Task: estimate the GGA-PBEsol result for the (100) surface of Ru3PtNi2 [Pmma] (7.4 Å film).
Answer: γ_surf 2.8 J m⁻²

Task: estimate the HSE06 hybrid DFT result for the (010) surface of CaPtAl [Pbcm] (11.3 Å film) (remark: doubtful: it includes the strain energy of another functional's geometry).
Answer: γ_surf 1.4 J m⁻²